DFT results

DFT-PBEsol predicts that SrAg6F8 (space group #148) (remark: doubtful) has a static permittivity of 12.